TiMnS4 [P2/m, No. 10], 2D form, 1L nanosheet by BEEF-vdW => cleavage energy Ecl 0.23 J/m²
In3GaSe3S [Pmc21], sheet, 2 layers by r2SCAN+D3(BJ) => cleavage energy Ecl 0.27 J/m²